Simulation summary

trigonal HfInTe5Y (space group P31m) | r2SCAN+rVV10 | E_f -0.97 eV atom⁻¹
pseudowollastonite-type BaGeO3 (space group C2/c) | HSE06 | E_f -2.38 eV atom⁻¹
tetragonal F6NbZn (space group I4/m) | r2SCAN | E_f -2.98 eV atom⁻¹
rhombohedral LiO2Ta (space group R3m) | r2SCAN | E_f -2.56 eV atom⁻¹
tetragonal Ni5Pd4 (space group I4/mmm) | r2SCAN | E_f 0.02 eV atom⁻¹
monoclinic O5RuTa (space group P2/c) | r2SCAN+rVV10 | E_f -2.08 eV atom⁻¹
cubic FeRh3Sc4 (space group Im-3m) | r2SCAN | E_f -0.76 eV atom⁻¹
monoclinic Ag2O3Sr2 (space group C2/m) | r2SCAN | E_f -1.69 eV atom⁻¹
monoclinic AlAu (space group C2/m) | r2SCAN | E_f -0.35 eV atom⁻¹; vs expt.: AlAu (phase not stated): formation enthalpy = -77.4 kJ/mol (assumed ordered)
rhombohedral Bi3S5 (space group R-3m) | r2SCAN+rVV10 | E_f -0.29 eV atom⁻¹
cubic Fe4Ga3Ge (space group Im-3m) | revTPSS | E_f -0.13 eV atom⁻¹
tetragonal AlMnO6Ta (space group P4_2nm) | HSE06 | E_f -2.54 eV atom⁻¹
tetragonal Ga2Te4Zn (space group I-42m) | r2SCAN+rVV10 | E_f -0.44 eV atom⁻¹
Li2TcI6 (space group P-31m) | r2SCAN | E_f -0.66 eV atom⁻¹
half-Heusler AsIrTi | PBEsol | E_f -0.83 eV atom⁻¹
trigonal Mg2Se4W (space group P3m1) | r2SCAN+rVV10 | E_f -0.74 eV atom⁻¹
orthorhombic BaMnSbSe4 (space group Pccm) | r2SCAN | E_f -1.06 eV atom⁻¹
monoclinic Na4O5W (space group P2_1/c) | r2SCAN | E_f -2.17 eV atom⁻¹
ScSb3S6 (space group Pmn21) | r2SCAN+rVV10 | E_f -0.75 eV atom⁻¹
rhombohedral In3ScSe6 (space group R3m) | r2SCAN+rVV10 | E_f -0.97 eV atom⁻¹
Cu2HgSn2O4 (space group C2/m) | r2SCAN+rVV10 | E_f -1.23 eV atom⁻¹
rhombohedral AlIn2N2 (space group R-3m) | r2SCAN | E_f -0.48 eV atom⁻¹
triclinic CCuSr (space group P1) | r2SCAN | E_f -0.08 eV atom⁻¹
triclinic Li31Mg8Mn7N28 (space group P1) | r2SCAN | E_f -0.69 eV atom⁻¹
hexagonal BeGaLa (space group P-6m2) | r2SCAN | E_f -0.39 eV atom⁻¹
MnHfTi4N5 (space group P4/nmm) | PBEsol | E_f -1.70 eV atom⁻¹
monoclinic CoCrO5Zr (space group P2_1/c) | r2SCAN+U | E_f -2.46 eV atom⁻¹
cubic C5Mn12Ti12 (space group F-43m), treated as non-magnetic | r2SCAN | E_f -0.22 eV atom⁻¹
triclinic Cu2O5Ti2 (space group P-1) | r2SCAN | E_f -2.29 eV atom⁻¹
InTa2N2 (space group Amm2) | r2SCAN | E_f -0.52 eV atom⁻¹
orthorhombic Ga2N3Si (space group Pmc2_1) | r2SCAN | E_f -0.78 eV atom⁻¹
Y2MgO4 (space group P21/c) | r2SCAN | E_f -3.52 eV atom⁻¹